Computed values

| Compound | System | Method | Remark | Initial-state term of ΔEB(O 1s) relative to the substrate line [eV] |
|---|---|---|---|---|
| bare monoclinic HfO2(001) | O atom (in HO2; bonded to O, and to Hf of the surface) of reacted H2O2 (split into HO2 (on Hf) and H (on O)), coverage 0.95 per nm² | r2SCAN ΔSCF on r2SCAN+rVV10 geometries | its lab check passed, but had no case like this; the surface is metastable, as it has a lower form; other products may be lower | 1.34 |